{"compound": "(11-24)-oriented SrLaIn surface", "space_group": "P63/mmc, hexagonal", "method": "r2SCAN meta-GGA", "γ_surf [J/m2]": 0.74}
{"compound": "(0001)-oriented Ca2GdO3 surface", "space_group": "P-3m1, trigonal", "method": "r2SCAN+rVV10", "γ_surf [J/m2]": 1.28}
{"compound": "(201)-oriented ScNiB2 surface", "space_group": "Pnma, orthorhombic", "system": "NM calculation", "method": "r2SCAN meta-GGA", "γ_surf [J/m2]": 2.29}
{"compound": "(013)-oriented Ho3Te2 surface", "space_group": "Pnma, orthorhombic", "method": "r2SCAN meta-GGA", "γ_surf [J/m2]": 0.79}